Simulation summary

Zr2Se (3 1 0) (Pnnm, #58); r2SCAN meta-GGA; surface energy per unit area 1.36 J m⁻²